DFT results

r²SCAN+rVV10 run on Mg2BrI3 [Pm, no. 6], isolated sheet, 3 layers finished: energy of cleavage = 0.19 J m⁻²